First-principles data

With HSE, we obtain for a complex of a Ge-on-Y substitution and a Ge-on-Y substitution in C-type Y2O3 (charge -1, spin 1/2, on the Y site with 6 O at a mean 2.28 Å and the Y site with 6 O at a mean 2.28 Å, about C1 symmetry, nucleus: O with 1 Ge at 1.87 Å and 3 Y at 2.36 to 2.45 Å, 1.87 Å from the atom with the most spin) (remark: this charge is never the stable one) an isotropic ¹⁷O hyperfine coupling a of -73.4 MHz, an axial ¹⁷O hyperfine coupling b (A∥ = a + 2b) of -17.2 MHz, a quadrupole coupling eQVzz/h of ¹⁷O of -4.44 MHz, a field-gradient asymmetry η of 0.17, a net spin on the atom (in its Voronoi cell) of 0.106 electrons and a net s spin on the atom (in its PAW sphere) of 0.009 electrons.
With PBE0-D3(BJ)/SMD//B3LYP-D4 with no outer waters and a literature proton hydration energy, we obtain for the aqueous equilibrium [VO(NH3)(H2O)4]²⁺ ⇌ [VO(NH3)(OH)(H2O)3]⁺ + H⁺ (remark: the same calculation in ωB97M-V/SMD missed its lab check; the method's mean absolute error on like measurements is 4.1 log units) a pKa at 25 °C of 1.0.
Calculations on an O atom (bonded to 1 In and 2 Ga; 2.99 Å from the defect) at interstitial H (charge -1; as a hydroxyl; nearest metals Ga at 2.5 Å, Zn at 2.7 Å, In at 2.7 Å, Ga at 3.0 Å and In at 3.0 Å) in a-In–Ga–Zn–O with cation ratio In:Ga:Zn = 1:4:1 with r²SCAN (remark: such values missed their lab check; a learned potential made the glass; it may ionize in a larger cell; metals trap two of the electrons, and in HSE06 such forms are almost never as stable as charge +1; includes a lasting rearrangement of the glass) yield a quadrupole coupling C_Q of ¹⁷O of 4.40 MHz and a field-gradient asymmetry η of 0.82.
With rev-vdW-DF2, we obtain for the reaction Ru(cymene)(tmm)* → Ru(CH2C(CH)CH2)(cymene)* + H* on Ru(0001) precovered with 1.9 tmm per nm² (1.59 nm² cell, cymene: p-cymene, tmm: trimethylenemethane) (remark: this method missed its lab check on clean surfaces' barriers; the barrier may be too low, as DFT didn't follow the whole path; the clean surface's value is doubtful; it binds differently on the clean surface) an energy of the transition state less that on the clean surface, both relative to the gas of 0.64 eV.
With r2SCAN+rVV10, we obtain for a freestanding (-111)-oriented monoclinic ZrO2 (P21/c) thin film with a thickness of 6 cation layers (clean surfaces, 1 Be substituting for Zr and 1 O vacancy per 44 Å² cell, dopants in the subsurface (second) cation layer) (remark: this method missed its lab check; includes a lasting rearrangement of the host; includes a move of the O vacancy to the surface) a segregation energy from the film's middle (negative if favorable) of -0.780 eV per Be.
Calculations on Si interstitial migration in rhombohedral perovskite AlLaO3 (path: the lowest for long-range travel, charge 0) with r²SCAN (remark: rough, as the host's stress is far from linear; depends on the cell's size; a rival form or path lies close; it may have changed its form; not checked against measurements) yield a migration barrier at +2% biaxial strain in the (001) plane of 0.700 eV and a migration barrier at +1% strain under uniaxial stress along [100] in the most favourable orientation of 1.330 eV.
Calculations on interstitial-type C defect near the boundary of non-crystalline Al2O3 on non-crystalline InGaZn4O7 (3.5 Å into the amorphous InGaZn4O7 from interface 2, bonded to 3 O at charge +4, bonded to 1 In + 2 O at charge +2) with HISS (remark: one site in one model; includes a wider rearrangement of the stack; not converged with the cell's size; the same calculation in HSE06 missed its lab check) yield a transition level above valence band of amorphous InGaZn4O7 (+4/+2) of 2.35 eV.
With TASK, we obtain for N on O's site near the interface of Al2O3 on GaN(0001) (2.7 Å into the amorphous Al2O3 from interface 1, the Ga face, (0001), of GaN against Al2O3, at a site bonded to 3 Al) (remark: one site in one model; the same calculation in HSE06 missed its lab check) a transition level above valence band of GaN (0/-1) of 0.92 eV.
With r2SCAN on r2SCAN+rVV10 geometries, we obtain for one H2 molecule in a-GeSe2 (bottleneck geometry for a single cell: centre to nearest atom of the empty glass 2.29 Å, shortest guest–glass separation H···Se 2.49 Å) (remark: not checked against measurements; a learned potential made the glass) a barrier to permeation (highest point of the easiest path through the glass, relative to the free gas) of 0.50 eV and a barrier to diffusion (highest point of the easiest path through the glass, relative to the lowest site) of 0.54 eV.
With HSE, we obtain for a regular Hf atom (as a self-trapping site) near the interface of HfO2/SiO2 on Si(001) (model 2) (5.0 Å into the amorphous HfO2 from interface 2, the first interface of SiO2 with HfO2, at a site bonded to 6 O) (remark: one site in one model) a net spin moment (charge state 0) of 0.00 μB.
Calculations on a complex of an O-site vacancy and a Ga-on-Zr substitution in m-ZrO2 (charge 0, spin 1/2, on the O site with 3 Zr at a mean 2.09 Å, about C1 symmetry, nucleus: Zr with 7 O at 2.06 to 2.29 Å, 3.4 Å from the atom with the most spin) with HSE (remark: not checked against measurements; this charge is never the stable one) yield a quadrupole coupling eQVzz/h of ⁹¹Zr of -28.0 MHz and a field-gradient asymmetry η of 0.31.
Calculations on polar o-Hf0.5Zr0.5O2 with 6.25% of the cations replaced by Lu and 1.56% of the O sites left vacant as compensation ((111) film, 0% biaxial strain, Hf15Zr15Lu2O63 SQS cell, homogeneous polarization switching via Pbcm with O crossing the cation planes) with r²SCAN (remark: not checked against measurements) yield a switching barrier of 164.0 meV per formula unit, an energy of the reversed state relative to the start, with the dopants left in place of 3.1 meV per formula unit and a spontaneous polarization (half the charge switched along c) of 67.6 μC/cm².
Calculations on the reactant complex of the gas-phase protolysis TiCpCl3 + HCOOH → Ti(HCOO)Cl3 + CpH (2S+1 = 1) with r2SCAN-D4//ωB97X-D3(BJ) (remark: not checked against measurements) yield an enthalpy at 298 K relative to the separated reactants of -28.4 kJ/mol.
With LAK on r2SCAN geometries, we obtain for an O atom (bonded to 3 In and 1 Ga; 2.44 Å from the defect) at an O vacancy holding two H (charge 0; as two H on metals; the missing O was bonded to 1 In and 2 Ga; nearest metals Ga at 2.0 Å, Ga at 2.1 Å, In at 2.4 Å, In at 2.9 Å and Ga at 3.6 Å) in amorphous oxide of In and Ga in the atomic ratio 2:1 (remark: such values missed their lab check; a learned potential made the glass; the sign means little, as η is near 1) a quadrupole coupling C_Q of ¹⁷O of 3.16 MHz.
With HSE, we obtain for S on O's site next to a vacancy of Ga in beta-Ga2O3 (C2/m) (on the Ga site with 4 O neighbours at a mean 1.84 Å and the O site with 3 Ga neighbours at a mean 1.91 Å, net spin 0 μB at charge -1 and 1 μB at charge -2, in a metastable form at charge -1) (remark: the same atoms are lower as another defect; one charge is never the lowest (negative U)) a mass-weighted displacement ΔQ between the charge states (-1/-2) of 4.98 amu^½ Å and a largest displacement of an atom between the charge states (-1/-2) of 0.77 Å.
Calculations on vacancy-assisted Ru migration in ZrSi2 (Cmcm, orthorhombic) (Zr-site substitution with a V_Zr partner, c < a < b setting) with PBEsol on r2SCAN geometries (remark: not checked against measurements; activation energies built on it missed their lab check) yield a migration barrier (along [100]) of 3.70 eV, a upper bound on the migration barrier (within the (010) plane) of 4.00 eV, a upper bound on the migration barrier (in all three dimensions) of 5.16 eV and a top of the highest hop in which the guest moves (above the lowest guest-vacancy pair) of 3.70 eV.
With rev-vdW-DF2, we obtain for an ordered monolayer of the carboxylic acid C12H25NO2 (R-COOH → RCOO* + ½ H2, R = 11-aminoundecyl) on Ta(110) (clean surface) (remark: not checked against measurements; a small difference, which magnifies errors; at one density or more, a carboxylate has bent over, and binds through its carbon too) a reaction energy per added molecule (on going from 3.72 to 4.35 per nm², negative if favourable) of -3.1 eV and a reaction energy per added molecule (on going from 4.35 to 5.21 per nm², negative if favourable) of -3.3 eV.
With r2SCAN with semicore states, we obtain for an O atom (bonded to 1 In and 3 Zn at 1.95 to 2.13 Å) in amorphous In-Zn oxide (In:Zn = 1:1) (defect-free, quenched sample 7) (remark: such values missed their lab check; a learned potential made the glass) a quadrupole coupling C_Q of ¹⁷O of 2.18 MHz.
With PBEsol on HSE06 geometries, we obtain for a complex of a Zr-on-Al substitution and a F-on-O substitution in sapphire (Al2O3) (charge -1, spin 1/2, about C1 symmetry, nucleus: Al with 5 O at 1.89 to 2.05 Å, 3.06 Å from the atom with the most spin) a quadrupole coupling eQVzz/h of ²⁷Al of -9.02 MHz and a net spin on the atom (in its Voronoi cell) of 0.022 electrons.
Calculations on yttrium on the aluminum site near the interface of a-Al2O3 on a-InGaZnO4 (0.5 Å into the amorphous InGaZnO4 from interface 2, at a site bonded to 4 O, Fermi level at the VBM of amorphous InGaZnO4, against hcp Y and fcc Al) with r²SCAN (remark: one site in one model; includes a wider rearrangement of the stack; not converged with the cell's size; not checked against measurements) yield a formation energy (charge 0) of 0.10 eV.
Calculations on a complex of a S-on-N substitution and a Fe-on-Ga substitution in GaN (charge +1, spin 5/2, about C3v symmetry, nucleus: Ga with 4 N at 1.93 to 1.96 Å, 2.92 Å from the atom with the most spin, mean of 3 alike) with DD-PBE0 on HSE06 geometries yield a net spin on the atom (in its Voronoi cell) of 0.008 electrons.
With r²SCAN, we obtain for a complex of a P-on-Si substitution and an Al-on-Si substitution in sinoite (Si2N2O) (defect charge of 0) (remark: such values missed their lab check) an initial-state O 1s binding-energy shift from the perfect crystal (one atom 0.5 Å from the defect's centre) of 0.38 eV, an initial-state N 1s binding-energy shift from the perfect crystal (mean over 2 atoms 2.5 Å from the defect's centre) of 1.07 eV, an initial-state N 1s binding-energy shift from the perfect crystal (one atom 2.6 Å from the defect's centre) of -0.96 eV, an initial-state N 1s binding-energy shift from the perfect crystal (one atom 2.7 Å from the defect's centre) of -0.99 eV, an initial-state N 1s binding-energy shift from the perfect crystal (one atom 2.9 Å from the defect's centre) of 1.02 eV and an initial-state N 1s binding-energy shift from the perfect crystal (one atom 3.0 Å from the defect's centre) of -0.95 eV.
Calculations on one impact of a neutral 25 eV C atom on monoclinic-phase HfO2(-111) without adsorbates (0 K slab, normal-incidence trajectory whose line lies 0.80 Å from O 1.2 Å under the top and 1.59 Å from Hf 1.2 Å under the top) with r2SCAN molecular dynamics (remark: the total energy wasn't well conserved; one trajectory, not a mean) yield a kinetic energy of the atoms that stay (at the run's end, after 232 fs) of 10.47 eV, a gain in potential energy (at the run's end, after 232 fs) of 10.43 eV and an energy carried off by the damping that stands for the surrounding solid (at the run's end, after 232 fs) of 4.63 eV.
With B2GP-PLYP-D3(BJ)//ωB97X-D3(BJ), we obtain for the gas-phase dissociative electron attachment e⁻ + CrO2(OH)(OiPr) → CrO2(OiPr)⁻ + OH (remark: not checked against measurements; the double hybrid and the other functionals disagree) a thermochemical threshold energy at 0 K of 2.54 eV.
Calculations on NH2 adsorbed on Rh(211) precovered with 1.7 (EtCp) per nm² (1.78 nm² cell) with rev-vdW-DF2 yield a shortest bond from adsorbate N to surface Rh of 2.05 Å and a N-H bond length within the adsorbate of 1.02 Å.
Calculations on a C atom (bonded to 3 Si at 1.79 to 1.80 Å; 2.0 Å from the defect's centre; 5.9 Å into the 4H-SiC from the interface at the C face (000-1) of 4H-SiC) at a Si vacancy (charge -2; spin moment 2 μB; 3.8 Å into the 4H-SiC from the interface at the C face (000-1) of 4H-SiC) in a stack of SiO2 on the polar faces of 4H-SiC with r2SCAN ΔSCF on HSE06 geometries (remark: atoms' shifts narrowly missed their lab check; one small model of the interface; the mean of any spin-split line) yield a core-level C 1s binding-energy shift (relative to the mean line inside the 4H-SiC without the defect) of -2.56 eV.
Calculations on the reaction TiF4* → TiF3* + F* on Al-terminated γ-TiAl(110) precovered with 8.8 CH3 per nm² (supercell area of 1.37 nm²) with rev-vdW-DF2 (remark: this method missed its lab check on clean surfaces' barriers; the surface itself rearranges; the layer rearranges into a higher form than its reference, and a lower one may exist; the layer has a lower arrangement that the search missed; the barrier may be too high, as the path starts above the reactants' lowest state; the search may have missed a lower arrangement of the layer; may include a further rebuilding of the surface; the layer is metastable) yield an activation barrier from the adsorbed reactant of 1.46 eV.
With HSE, we obtain for a Sr-on-Al substitution in AlN (charge +1, spin 1, about Cs symmetry, nucleus: N with 4 Al at 1.86 to 1.91 Å, 2.77 Å from the atom with the most spin, mean of 2 alike) a principal ¹⁴N hyperfine value (smallest in size) of 0.54 MHz, a principal ¹⁴N hyperfine value (middle in size) of 0.54 MHz, a principal ¹⁴N hyperfine value (largest in size) of 5.51 MHz and a core-polarization part of the isotropic ¹⁴N hyperfine coupling of -1.56 MHz.
With LAK on r2SCAN geometries, we obtain for an O atom (bonded to 3 In; to 4 In without the defect; 2.75 Å from the defect) at an O vacancy (charge +2; the missing O was bonded to 4 In; nearest metals In at 2.2 Å, In at 2.4 Å, In at 2.7 Å, In at 2.7 Å and In at 3.3 Å) in amorphous oxide of In and Ga in the atomic ratio 3:1 (remark: such values missed their lab check; a learned potential made the glass; includes a lasting rearrangement of the glass) a quadrupole coupling C_Q of ¹⁷O of 3.64 MHz.
Calculations on an ordered monolayer of the thiol C10H5F17S (R-SH → RS* + ½ H2, R = 1H,1H,2H,2H-perfluorodecyl) on bare Cu(110) (3.72 molecules per nm², 2 per cell) with BEEF-vdW on rev-vdW-DF2 geometries (remark: not checked against measurements) yield a work function of the uncoated surface of 4.66 eV.
Calculations on the removal of one surface atom as Zr(g) on initially bare ZrN(100), after replacing 2.4 N per nm² by O (0.84 nm² cell) with RPBE//r2SCAN+rVV10 (remark: not checked against measurements; an upper bound) yield a removal energy (at the easiest site found, with any ligands taken from the surface) of 6.93 eV.
Calculations on Al2MgO4 (Fd-3m, cubic) (spinel structure, sheared along [1-10] on (111), with the other stress components free to relax) with GGA-PBEsol yield a true shear stress (at 21% shear strain) of 10.5 GPa and a true shear stress (at 24.5% shear strain) of 11.4 GPa.